First-principles data

* amorphous gallium zinc oxide with an atomic Ga:Zn ratio of 2:1, O atom (bonded to 1 Ga and 2 Zn; 3.65 Å from the defect) at interstitial H (charge -1; as a hydroxyl; nearest metals Ga at 2.4 Å, Ga at 2.4 Å, Ga at 2.5 Å, Ga at 2.5 Å and Ga at 2.6 Å): r²SCAN (remark: such values missed their lab check; a learned potential made the glass; metals trap two of the electrons, and in HSE06 such forms are almost never as stable as charge +1) NQCC C_Q for ¹⁷O 5.39 MHz, asymmetry parameter η of the electric field gradient tensor 0.42
* amorphous sp²-bonded BN, reaction B-N + HF → B-F + H-N of one molecule with one B-N bond, at one 1.46 Å bond picked for a low transition state, with the attacked B bonded to 3 N, and the leaving N to 3 B at angles of 95° and 139° to the bond: r²SCAN+rVV10 (remark: barely checked against measurements; the glass is a bond-switching model; probably about 0.2 eV too low, to judge by coupled cluster on molecules; the highest of 2 saddles) energy of the activated complex relative to the free gas and the bare glass -0.64 eV
* antipolar ZrO₂ (orthorhombic, Pbca, No. 61) with cation-site occupancies of 3.12% Al and 3.12% Sc and a compensating O-site vacancy fraction of 1.56%, cell and ions relaxed to zero stress, single Zr₃₀AlScO₆₃ SQS cell: r²SCAN+rVV10 mean Bader net atomic charge on aluminum 2.59 e, mean Bader net atomic charge on zirconium 2.69 e, mean Bader net atomic charge on scandium 2.14 e, mean Bader net atomic charge on oxygen -1.35 e
* dried amorphous SiO2, with strained, exposed Si and 1.4 free OH per nm², reaction MoOCl4 → MoOCl4* (with its Mo=O added across a bond of the surface's Si, which opens), 1.45 nm² cell, gas at 10 Pa: transition-state theory on rev-vdW-DF2//r²SCAN+rVV10 (remark: this method missed its lab check on sticking probabilities; one patch of a glass that a learned potential made; the product can fall back, so it assumes a further step that takes 1 s; the slab has a lower form; with estimated vibrations) log10 of the site-normalized net reaction rate in s⁻¹ at 150 °C, with competing channels neglected 1.2, log10 of the site-normalized net reaction rate in s⁻¹ at 250 °C, with competing channels neglected -1.3, log10 of the site-normalized net reaction rate in s⁻¹ at 350 °C, with competing channels neglected -3.3, log10 of the site-normalized net reaction rate in s⁻¹ at 450 °C, with competing channels neglected -4.7
* H-terminated Si(110) (one H per surface Si atom), etch step H(g) → H (on the site's own Si), with the surface's Si-Si (the named bond) parted (the first reaction of H• near the Si-Si back bond of (*Si)(*SiH)SiH2; once the site has reacted with 1 H2), 1.25 nm² surface cell: r²SCAN+rVV10 (remark: this method missed its lab check on barriers; another bond may react more easily; no saddle was found; semilocal DFT tends to lower or remove radicals' barriers) activation energy relative to the start of the reaction path 0.00 eV
* (CuH)2(g) → 2 CuH(g): B2GP-PLYP-D3(BJ)//ωB97X-D3(BJ) (remark: not checked against measurements) bond strength (BDE, 0 K) 1.36 eV
* the aqueous cleavage of the Si-N bond of Si(CH3)2(NH2)-NHSiH3 (a cluster model of SiCN) by water (helped by H3PO4), 3 further explicit waters, etchant at 1 mol/L, associative path: PBE0-D3(BJ)/SMD//B3LYP-D4 (remark: this method missed its lab check; ωB97M-V's Si-N barriers are far below those from measured etch rates) activation free energy at 25 °C (largest rise from the reactants or any earlier minimum) 43.9 kJ mol⁻¹, decadic logarithm of the Eyring–Polanyi rate per bond in s⁻¹ at 25 °C with etchant at 1 mol dm⁻³ 5.1
* silicon-germanium bond oxidation reaction between HO₂⁻(aq) and Si(OSiH₃)(GeH₃)₂-GeH₃ (cluster representation of SiGe with its native oxide on top), 3 additional explicit water molecules, 1 M etchant, stepwise oxidation: ωB97M-V/SMD//B3LYP-D4 (remark: this method missed its lab check; rough, as its top isn't a saddle; ωB97M-V's barriers for Ge and SiGe are far above those from measured etch rates) activation free energy at 25 °C (largest rise from the reactants or any earlier minimum) 24.5 kJ mol⁻¹, decadic logarithm of the Eyring–Polanyi rate per bond in s⁻¹ at 25 °C with etchant at 1 mol dm⁻³ 8.5
* amorphous TiO₂ with 4.1 OH/nm², tetrakis(dimethylamido)hafnium adsorbed, 1.46 nm² supercell: optB88-vdW//r²SCAN+rVV10 (remark: not checked against measurements; one patch of a glass that a learned potential made) adsorption energy of the intact molecule, negative when bound -2.36 eV
* rhombohedral YOF (R-3m), interstitial Mo: HSE (remark: this charge state isn't settled) distance between Mo and its nearest neighbor O in the 0 charge state 2.26 angstrom
* AsTa (I4₁md), free-standing 0.67 nm thick (112) film, thickness: 6 atomic layers, surfaces: nonequivalent, top termination: Ta, temperature: 300 K, current direction: [11̄0]: RPBE on rescaled r²SCAN geometries (remark: not checked against measurements; functionals differ widely on its moments) ballistic conductance per unit width for a Fermi level shift of -0.2 eV 2.47 G₀/nm, ballistic conductance per unit width for a Fermi level shift of -0.1 eV 2.57 G₀/nm, ballistic conductance per unit width for a Fermi level shift of +0.1 eV 2.44 G₀/nm, ballistic conductance per unit width for a Fermi level shift of +0.2 eV 2.82 G₀/nm
* bare MgO(100), N atom (bonded to 2 C and Hf) of intact adsorbed Hf(NMe2)4, coverage 0.71 per nm²: r²SCAN ΔSCF on r²SCAN+rVV10 geometries (remark: its lab check passed, but had no case like this) N 1s XPS peak position on a binding-energy scale zeroed at the adsorbate-free surface's vacuum level and calibrated with one measured line 401.92 eV
* amorphous 3:1:1 indium-gallium-zinc oxide, 12 O atoms (those within 4 Å of the defect) at an O vacancy (charge 0; the missing O was bonded to 2 In and 1 Zn; nearest metals In at 1.3 Å, In at 2.2 Å, Zn at 2.8 Å, Ga at 3.2 Å and In at 3.5 Å): r²SCAN (remark: not checked against measurements; a learned potential made the glass; includes a lasting rearrangement of the glass) site-averaged initial-state O 1s CLBE shift relative to the same sites without the defect 0.08 eV
* NTi₂ (P4₂/mnm), vacancy-assisted Ge migration, substitutional on the Ti site, paired with V_Ti: optB86b-vdW on r²SCAN geometries (remark: not checked against measurements; activation energies built on it missed their lab check) Em along [001] 2.80 eV, upper bound on the 3D migration barrier 3.10 eV, highest transition-state energy among the impurity hops, referenced to the ground-state impurity–vacancy complex 1.18 eV
* BH₂OC(CF₃)(CHC(CF₃)(O))* → hfac* + BH₂* on Rh(111), hfac: hexafluoroacetylacetonate: harmonic transition-state theory on r²SCAN+rVV10//rev-vdW-DF2 (remark: the same calculation in rev-vdW-DF2 missed its lab check on barriers; the barrier may be far too high, as the path may not begin at the reactant's lowest pose; the slab's lower magnetic state isn't used) log₁₀(k_−1/s⁻¹), reverse step, per site with θ = 1 for each reacting adsorbate, T = 300 °C 7.4, log10 of the reaction probability per incident gas molecule at 300 °C 0.0
* Ge at the coincidence interface of Cu(111) with β-Si3N4(0001), one solute atom per 0.50 nm², matched at 9:1 surface cells, rotated by 0°, Si3N4 strained by -0.3% and -0.3%: GGA-PBEsol (remark: the same calculation in r2SCAN missed its lab check; an idealized interface, with no sites tried inside the Si3N4; the conductor would break within itself first; the fracture surfaces are metastable) Rice-Wang ΔW_sep per solute, solute retained on the cleaved Cu surface (< 0 embrittling) -0.61 eV
* monoclinic HfO₂ (P2₁/c), N at an interstitial site (Nᵢ), ground-state configuration in each charge state: DD-r²SCAN (remark: the supercell may bias an open shell's anisotropy; not checked against measurements) min eig(Pij), elastic dipole tensor, q = +2, EF − E_VBM = 0 (positive for expansion) 2.5 eV, elastic dipole tensor, middle principal component, q = +2, EF at VBM, positive if the defect expands the lattice 6.5 eV, maximum principal elastic dipole, charge +2, EF − E_VBM = 0 (positive for expansion) 12.0 eV
* amorphous In-Ga-Zn oxide (In:Ga:Zn = 10:1:1), In atom (bonded to 6 O at 2.05 to 2.28 Å), defect-free, quenched sample 3: LAK on r²SCAN geometries (remark: such values missed their lab check, which had only other elements; a learned potential made the glass) ¹¹⁵In quadrupolar coupling constant C_Q -245 MHz
* RuI adsorbed on Al-terminated RuAl(100): RPBE//rev-vdW-DF2 (remark: the same calculation in rev-vdW-DF2 missed its lab check) E_f [reference phases: Ru(s), HI(g), H₂(g)] -0.96 eV
* a-InGaZnO₄, Ga atom (bonded to 4 O; 3.88 Å from the defect) at interstitial H (charge -1; as a hydroxyl; nearest metals Ga at 2.4 Å, Ga at 2.6 Å, Zn at 2.9 Å, In at 2.9 Å and Zn at 3.0 Å): LAK on r²SCAN geometries (remark: such values missed their lab check; a learned potential made the glass; it may ionize in a larger cell; metals trap two of the electrons, and in HSE06 such forms are almost never as stable as charge +1; includes a lasting rearrangement of the glass) nuclear quadrupole coupling constant C_Q of ⁷¹Ga -16.1 MHz
* nickel–tungsten neutral-atom pair in isolation, zero of energy at infinitely separated atoms, lowest electronic state obtained: scalar-relativistic MP2 (remark: not checked against measurements; lacks spin-orbit coupling, which matters here; less sure, as one determinant describes the pair poorly) interaction potential at an internuclear distance of 1 Å 132.7 eV, interaction potential at an internuclear distance of 1.1 Å 77.56 eV, interaction potential at an internuclear distance of 1.2 Å 44.42 eV, interaction potential at an internuclear distance of 2 Å -2.488 eV
* Lu₃Ru (Pnma), r2SCAN-relaxed structure, c < a < b: HSE G/A (ballistic) across (001) 0.168 ×10¹⁵ S/m², G/A (ballistic) across (100) 0.152 ×10¹⁵ S/m², G/A (ballistic) across (010) 0.242 ×10¹⁵ S/m², G/A (ballistic) across (110) 0.188 ×10¹⁵ S/m², G/A (ballistic) across (101) 0.164 ×10¹⁵ S/m², G/A (ballistic) across (011) 0.188 ×10¹⁵ S/m²
* gas-phase reaction SiH2(OH2) → SiH2 + H2O: r²SCAN-D4//PBE0-D3(BJ) (remark: not checked against measurements) DH_298 (bond dissociation enthalpy) 69.7 kJ mol⁻¹
* (Sr, H) co-doped anatase TiO₂ (1 Sr_Ti + 2 H_i in 8 f.u.), lowest-energy config. found, stress σ = 0, s.g. P2, ideal anatase axes a ≤ b: LDA (remark: not checked against measurements) a 3.707 angstrom, cell length b 3.707 angstrom, unit-cell edge length c 10.573 angstrom, unit-cell volume per formula unit (V/Z) 36.30 Å3, maximum angular distortion of the unit cell from 90° 1.2 degrees
* chlorine substituting for oxygen in amorphous indium gallium zinc oxide (In:Ga:Zn = 4:1:1), averaged across sites: DD-PBE0 (remark: a learned potential made the glass; not checked against measurements; the sites that gave a value needn't be typical) ΔE_rxn of O vacancy filling (½Cl₂ reference, charge +2 → +1, EF = EC, negative when favored) -1.28 eV
* wurtzite AlN with B on 12.5% of the cation sites and Y on 12.5% of the cation sites, stress-free, one quasi-random Al36B6Y6N48 cell, single domain: GGA-PBEsol (remark: not checked against measurements) elastic tensor component C11 276 GPa, elastic tensor component C12 126 GPa, elastic tensor component C13 116 GPa, elastic tensor component C33 220 GPa, elastic tensor component C44 82 GPa
* gas-phase fragmentation of the SnF₃(OH)⁻ anion to SnF₃⁻ and neutral OH: ωB97M-V//ωB97X-D3(BJ) (remark: not checked against measurements) ΔE of dissociation at 0 K 1.56 eV
* the gas-phase ion-pair formation e⁻ + InH2Ph → InHPh⁺ + H⁻ + e⁻: CCSD(T)//ωB97X-D3(BJ) (remark: not checked against measurements) Eth (thermochemical, 0 K) 8.49 eV
* the gas-phase dissociative electron attachment e⁻ + imidazole → C3H3N2 (SMILES C1=CN=C[N]1) + H⁻: B2GP-PLYP-D3(BJ)//ωB97X-D3(BJ) (remark: not checked against measurements) Eth (thermochemical, 0 K) 3.57 eV
* pre-reaction complex for the gas-phase abstraction reaction MoO₂F₂ + SiH₃ → MoO₂F + SiH₃F, spin multiplicity 2: ωB97X-D3(BJ) S − ΣS(free reactants) at 298 K, 1 bar -134.5 J/(mol K), bond length d_Mo–Si of the additional bond between the two reacting species 2.78 angstrom, bond order (Mayer) of the additional Mo···Si bonding interaction between the reactants 0.48, q_Hirshfeld (first reactant fragment) -0.19 e, net unpaired spin population on the atoms from the first reactant 0.49
* breaking of the silicon–silicon bond in SiH₃-SiH₃ (a molecular model of silicon) by the OH⁻ ion in water, explicit solvation by 3 further H2O, 1 mol dm⁻³ etchant, by an associative mechanism: LC-ωPBE-D3(BJ)/SMD//B3LYP-D4 (remark: this method missed its lab check) complexation free energy at 25 °C (reactant complex minus separated reactants) 29.1 kJ mol⁻¹, Gibbs free energy of the first transition state (Si-O bond formation) relative to the separated reactants at 25 °C 57.0 kJ mol⁻¹, G_rel of the 1st intermediate (adduct, T = 25 °C, referenced to separated reactants) 44.3 kJ mol⁻¹, Gibbs energy change from the separated reactants to transition state 2 (Si–Si bond scission) at 25 °C 54.4 kJ mol⁻¹, G_rel of intermediate 2 after bond scission and attachment of a new group to the center (25 °C, reference: separated reactants) 44.6 kJ mol⁻¹, TS3 free energy referenced to the free reactants (H transfer, 25 °C) 45.0 kJ mol⁻¹
* amorphous In2O3, In atom (bonded to 4 O and 1 H; to 4 O without the defect; 1.99 Å from the defect) at interstitial H (charge -1; as H on metal; nearest metals In at 1.8 Å, In at 2.0 Å, In at 2.8 Å, In at 3.2 Å and In at 3.3 Å): r²SCAN (remark: not checked against measurements; a learned potential made the glass; usually not the lowest form at this charge; without the cell's charged background, about 0.2 eV higher per unit of positive charge; with the core hole its sign may differ) In 1s binding energy shift in the initial-state approximation, relative to the In mean in the pristine film 0.25 eV, initial-state In 1s core-level shift (CLS) from the same atom's binding energy in the pristine structure -0.11 eV